DFT results

ordered Zn0.5Cd0.5Te [R3m, No. 160] / DFT-PBEsol / directionally averaged hole effective mass (harmonic mean) 0.159 mₑ
CdHgS2 [Pna21], +1.5% biaxial strain in the (001) plane / DFT-PBEsol (remark: doubtful: the gap is so narrow that the bands may be inverted) / directionally averaged hole effective mass (harmonic mean) 0.116 mₑ
GeIBr2 [C2/m, No. 12] / r²SCAN+D3(BJ) / directionally averaged hole effective mass (harmonic mean) 2.169 mₑ
BaSr2CdTe4 [P2/m, No. 10] / DFT-PBEsol / directionally averaged hole effective mass (harmonic mean) 0.267 mₑ / G_VRH 15.18 GPa / isotropic Young's modulus in the Voigt–Reuss–Hill (VRH) scheme 39.84 GPa / VRH Poisson's ratio 0.312 / polycrystalline longitudinal sound velocity 3.196 km s⁻¹
Cs2SiH6 [Fm-3m], -1% uniaxial strain along [001] / GAM (remark: doubtful) / directionally averaged hole effective mass (harmonic mean) 1.960 mₑ
BaCaNH [P63mc], -1.2% uniaxial strain along [0001] / vdW-DF-cx / directionally averaged hole effective mass (harmonic mean) 1.799 mₑ
Ga3AlPAs3 [P3m1, No. 156], ε_biax = +1% in the (10-10) plane / r²SCAN+D3(BJ) / directionally averaged hole effective mass (harmonic mean) 0.207 mₑ
NiO [R-3m, No. 166], +1.5% axial strain along [1-100] at fixed cross-section / PBEsol+SOC (remark: doubtful) / directionally averaged hole effective mass (harmonic mean) 0.902 mₑ [experimental value: unstrained NiO (rocksalt, Fm-3m): hole mass 6 m_e]
Cs2CdPbO4 [P1] / DFT-r2SCAN (remark: doubtful) / directionally averaged hole effective mass (harmonic mean) 3.000 mₑ
LiScSe2 [P3m1, No. 156] / DFT-r2SCAN / directionally averaged hole effective mass (harmonic mean) 0.421 mₑ / G_VRH 14.06 GPa / isotropic Young's modulus in the Voigt–Reuss–Hill (VRH) scheme 38.28 GPa / single-crystal elastic constant C11 98.06 GPa / single-crystal elastic constant C12 27.36 GPa
InAl3As3Bi [Amm2] / AK13 / directionally averaged hole effective mass (harmonic mean) 0.232 mₑ
Ga3BP4 [I-42m, No. 121], P = 6 GPa / DFT-r2SCAN / directionally averaged hole effective mass (harmonic mean) 0.264 mₑ
OsGa2 [Fddd] / DFT-PBEsol / directionally averaged hole effective mass (harmonic mean) 0.194 mₑ
ordered Mg0.5Cd0.5S [P3m1, No. 156] / DFT (LDA) / directionally averaged hole effective mass (harmonic mean) 0.489 mₑ
Hf2GeSiO8 [P-4m2], +1.5% biaxial strain in the (001) plane / WC / directionally averaged hole effective mass (harmonic mean) 2.980 mₑ / strain energy 4.632 meV atom⁻¹ / direction-averaged in-plane stress σip (positive for tension) 4.226 GPa
AgBiTe [C2/c] / DFT-r2SCAN (remark: doubtful: the gap is so narrow that the bands may be inverted) / directionally averaged hole effective mass (harmonic mean) 0.529 mₑ
MgGeAs2 [I-42d], -1.2% biaxial strain in the (100) plane / DFT-r2SCAN / directionally averaged hole effective mass (harmonic mean) 0.199 mₑ / strain energy 2.014 meV atom⁻¹ / direction-averaged in-plane stress σip (positive for tension) -1.066 GPa
Kr [Im-3m, No. 229] / WC (remark: doubtful) / directionally averaged hole effective mass (harmonic mean) 2.996 mₑ
In2Si2O7 [C2/m] / DFT-r2SCAN (remark: doubtful) / directionally averaged hole effective mass (harmonic mean) 2.272 mₑ
C6H4Br2O2Se [Pc, No. 7] / MS0 (remark: doubtful) / directionally averaged hole effective mass (harmonic mean) 6.563 mₑ
CH3Cl [Cmc21, No. 36] / revTPSS (remark: doubtful) / directionally averaged hole effective mass (harmonic mean) 2.360 mₑ
K2CaTiSe4 [P-1], P-1 order / DFT-PBEsol / directionally averaged hole effective mass (harmonic mean) 0.457 mₑ / E − E(P2/m ordering) -23.95 meV atom⁻¹
LiICl2 [P63/mmc, No. 194], P = 2 GPa / DFT-r2SCAN / directionally averaged hole effective mass (harmonic mean) 0.783 mₑ / median optical transition energy 6.493 eV
Li2ZnSnS4 [P-42c, No. 112] / WC / directionally averaged hole effective mass (harmonic mean) 0.580 mₑ
C6H6N2O2Te [P-1, No. 2], ε_biax = +2% in the (001) plane / r²SCAN+D3(BJ) / directionally averaged hole effective mass (harmonic mean) 2.326 mₑ
InGaO3 [C2/c] / DFT-r2SCAN (remark: doubtful) / directionally averaged hole effective mass (harmonic mean) 2.568 mₑ
C3H6N8O6 [P-1, No. 2], P = 2 GPa / DFT (LDA) (remark: doubtful) / directionally averaged hole effective mass (harmonic mean) 4.125 mₑ
beta-CuCNS [R3m, No. 160] / WC / directionally averaged hole effective mass (harmonic mean) 0.769 mₑ
cubic perovskite SrTiO3, +1.5% shear, axes [001] and [110] / OFR2 / directionally averaged hole effective mass (harmonic mean) 1.140 mₑ / median optical transition energy 5.662 eV / strain energy 0.975 meV atom⁻¹ / τ_shear 1.746 GPa
Hf2SnGeO8 [I-4m2, No. 119], +0.75% shear, axes [110] and [001] / DFT-r2SCAN (remark: doubtful) / directionally averaged hole effective mass (harmonic mean) 1.556 mₑ
Tl2MnSiTe4 [I-42m] / DFT-r2SCAN (remark: doubtful) / directionally averaged hole effective mass (harmonic mean) 1.132 mₑ
Mg4SSe2Te [Aem2, No. 39] / BLYP (remark: doubtful) / directionally averaged hole effective mass (harmonic mean) 0.736 mₑ